- SrClI in C2/m: r2SCAN+D3(BJ) mean distance from the Sr site to its 3 nearest neighbours 2.884 Å